First-principles data

Task: estimate the Boltzmann equation in PET-OMat, on a structure that the potential relaxed and DFT didn't result for WUO₅ (space group P222₁) (temperature: 300) (remark: without scattering by electrons or spins).
Answer: mean LTC at 300 K (phonon Boltzmann equation, machine-learned force field) 5.94 W m-1 K-1, lattice thermal conductivity along the most conductive direction at 300 K from the Boltzmann transport equation with a machine-learned potential 8.41 W m-1 K-1, lattice contribution to the thermal conductivity at 300 K, minimized over direction (Boltzmann equation, ML interatomic potential) 4.44 W m-1 K-1, κ_L,max/κ_L,min at 300 K (MLIP, BTE) 1.90, isotopically pure mean κ_L at 300 K (MLIP, BTE) 5.95 W m-1 K-1 and aa component of the lattice thermal conductivity tensor at 300 K (phonon Boltzmann equation, ML interatomic potential) 8.41 W m-1 K-1

Task: estimate the Boltzmann equation in PET-MAD, on a structure that the potential relaxed and DFT didn't result for In₄GeS₄ (space group Pa3̄) (temperature: 300).
Answer: mean LTC at 300 K (phonon Boltzmann equation, machine-learned force field) 3.90 W m-1 K-1, lattice thermal conductivity along the most conductive direction at 300 K from the Boltzmann transport equation with a machine-learned potential 3.90 W m-1 K-1, lattice contribution to the thermal conductivity at 300 K, minimized over direction (Boltzmann equation, ML interatomic potential) 3.90 W m-1 K-1, κ_L,max/κ_L,min at 300 K (MLIP, BTE) 1.00, isotopically pure mean κ_L at 300 K (MLIP, BTE) 3.91 W m-1 K-1 and mean relative phonon linewidth at 300 K (BTE, machine-learning potential) 1.09 %

Task: estimate the Boltzmann equation in PET-MAD, on a structure that the potential relaxed and DFT didn't result for Rh₂MgO₄ (space group Fd3̄m) (temperature: 300, grain: 50).
Answer: mean LTC at 300 K (phonon Boltzmann equation, machine-learned force field) 52.43 W m-1 K-1, lattice thermal conductivity along the most conductive direction at 300 K from the Boltzmann transport equation with a machine-learned potential 52.43 W m-1 K-1, lattice contribution to the thermal conductivity at 300 K, minimized over direction (Boltzmann equation, ML interatomic potential) 52.43 W m-1 K-1, κ_L,max/κ_L,min at 300 K (MLIP, BTE) 1.00, isotopically pure mean κ_L at 300 K (MLIP, BTE) 52.69 W m-1 K-1 and mean relative phonon linewidth at 300 K (BTE, machine-learning potential) 0.55 %

Q: What does Boltzmann equation in PET-MAD, on a structure that the potential relaxed and DFT didn't give for InScTe₃ (space group R3m) (temperature: 300)?
A: The mean LTC at 300 K (phonon Boltzmann equation, machine-learned force field) is 4.49 W m-1 K-1, the lattice thermal conductivity along the most conductive direction at 300 K from the Boltzmann transport equation with a machine-learned potential is 6.11 W m-1 K-1, the lattice contribution to the thermal conductivity at 300 K, minimized over direction (Boltzmann equation, ML interatomic potential) is 1.23 W m-1 K-1, the κ_L,max/κ_L,min at 300 K (MLIP, BTE) is 4.96, the isotopically pure mean κ_L at 300 K (MLIP, BTE) is 4.56 W m-1 K-1 and the mean relative phonon linewidth at 300 K (BTE, machine-learning potential) is 1.18 %.

Q: What does Boltzmann equation in PET-OMat, on a structure that the potential relaxed and DFT didn't give for InCuBaF₇ (space group C2/c) (temperature: 300) (remark: without scattering by spins)?
A: The mean LTC at 300 K (phonon Boltzmann equation, machine-learned force field) is 1.18 W m-1 K-1, the lattice thermal conductivity along the most conductive direction at 300 K from the Boltzmann transport equation with a machine-learned potential is 1.53 W m-1 K-1, the lattice contribution to the thermal conductivity at 300 K, minimized over direction (Boltzmann equation, ML interatomic potential) is 0.77 W m-1 K-1, the κ_L,max/κ_L,min at 300 K (MLIP, BTE) is 1.99, the isotopically pure mean κ_L at 300 K (MLIP, BTE) is 1.18 W m-1 K-1 and the aa component of the lattice thermal conductivity tensor at 300 K (phonon Boltzmann equation, ML interatomic potential) is 1.46 W m-1 K-1.

Q: What does Boltzmann equation in PET-MAD, on a structure that the potential relaxed and DFT didn't give for K3NaS2O6 (space group P-3m1) (temperature: 300)?
A: The mean LTC at 300 K (phonon Boltzmann equation, machine-learned force field) is 1.21 W m-1 K-1, the lattice thermal conductivity along the most conductive direction at 300 K from the Boltzmann transport equation with a machine-learned potential is 1.36 W m-1 K-1, the lattice contribution to the thermal conductivity at 300 K, minimized over direction (Boltzmann equation, ML interatomic potential) is 0.92 W m-1 K-1, the κ_L,max/κ_L,min at 300 K (MLIP, BTE) is 1.48, the isotopically pure mean κ_L at 300 K (MLIP, BTE) is 1.22 W m-1 K-1 and the mean relative phonon linewidth at 300 K (BTE, machine-learning potential) is 6.03 %.

Task: estimate the Boltzmann equation in PET-MAD, on a structure that the potential relaxed and DFT didn't result for RhLaSe₃ (space group Pnma) (temperature: 300, grain: 10).
Answer: mean LTC at 300 K (phonon Boltzmann equation, machine-learned force field) 4.28 W m-1 K-1, lattice thermal conductivity along the most conductive direction at 300 K from the Boltzmann transport equation with a machine-learned potential 7.66 W m-1 K-1, lattice contribution to the thermal conductivity at 300 K, minimized over direction (Boltzmann equation, ML interatomic potential) 2.17 W m-1 K-1, κ_L,max/κ_L,min at 300 K (MLIP, BTE) 3.53, isotopically pure mean κ_L at 300 K (MLIP, BTE) 4.37 W m-1 K-1 and mean relative phonon linewidth at 300 K (BTE, machine-learning potential) 0.79 %

Task: estimate the Boltzmann equation in PET-MAD, on a structure that the potential relaxed and DFT didn't result for Bi2Te3 (space group R-3m) (temperature: 300).
Answer: mean LTC at 300 K (phonon Boltzmann equation, machine-learned force field) 1.50 W m-1 K-1, lattice thermal conductivity along the most conductive direction at 300 K from the Boltzmann transport equation with a machine-learned potential 2.00 W m-1 K-1, lattice contribution to the thermal conductivity at 300 K, minimized over direction (Boltzmann equation, ML interatomic potential) 0.51 W m-1 K-1, κ_L,max/κ_L,min at 300 K (MLIP, BTE) 3.94, isotopically pure mean κ_L at 300 K (MLIP, BTE) 1.51 W m-1 K-1 and mean relative phonon linewidth at 300 K (BTE, machine-learning potential) 2.54 %
Experimentally, Bi2Te3 (phase not stated) has a thermal conductivity of 1.6 W/(m K) (lattice part, n-type and p-type).

Task: estimate the Boltzmann equation in PET-OMat, on a structure that the potential relaxed and DFT didn't result for GdSbTe₃ (space group R3m) (temperature: 300) (remark: without scattering by spins).
Answer: mean LTC at 300 K (phonon Boltzmann equation, machine-learned force field) 1.91 W m-1 K-1, lattice thermal conductivity along the most conductive direction at 300 K from the Boltzmann transport equation with a machine-learned potential 2.60 W m-1 K-1, lattice contribution to the thermal conductivity at 300 K, minimized over direction (Boltzmann equation, ML interatomic potential) 0.53 W m-1 K-1, κ_L,max/κ_L,min at 300 K (MLIP, BTE) 4.93, isotopically pure mean κ_L at 300 K (MLIP, BTE) 1.93 W m-1 K-1 and aa component of the lattice thermal conductivity tensor at 300 K (phonon Boltzmann equation, ML interatomic potential) 2.60 W m-1 K-1

Q: What does Boltzmann equation in PET-OMat, on a structure that the potential relaxed and DFT didn't give for FeCo₂O₄ (space group P4₁22) (temperature: 300, grain: 50)?
A: The mean LTC at 300 K (phonon Boltzmann equation, machine-learned force field) is 25.69 W m-1 K-1, the lattice thermal conductivity along the most conductive direction at 300 K from the Boltzmann transport equation with a machine-learned potential is 28.12 W m-1 K-1, the lattice contribution to the thermal conductivity at 300 K, minimized over direction (Boltzmann equation, ML interatomic potential) is 24.48 W m-1 K-1, the κ_L,max/κ_L,min at 300 K (MLIP, BTE) is 1.15, the isotopically pure mean κ_L at 300 K (MLIP, BTE) is 25.74 W m-1 K-1 and the mean relative phonon linewidth at 300 K (BTE, machine-learning potential) is 0.80 %.

Q: What does Boltzmann equation in PET-OMat, on a structure that the potential relaxed and DFT didn't give for MnFeGaO4 (space group Imma) (temperature: 300) (remark: without scattering by spins)?
A: The mean LTC at 300 K (phonon Boltzmann equation, machine-learned force field) is 12.10 W m-1 K-1, the lattice thermal conductivity along the most conductive direction at 300 K from the Boltzmann transport equation with a machine-learned potential is 12.54 W m-1 K-1, the lattice contribution to the thermal conductivity at 300 K, minimized over direction (Boltzmann equation, ML interatomic potential) is 11.52 W m-1 K-1, the κ_L,max/κ_L,min at 300 K (MLIP, BTE) is 1.09, the isotopically pure mean κ_L at 300 K (MLIP, BTE) is 12.14 W m-1 K-1 and the aa component of the lattice thermal conductivity tensor at 300 K (phonon Boltzmann equation, ML interatomic potential) is 11.52 W m-1 K-1.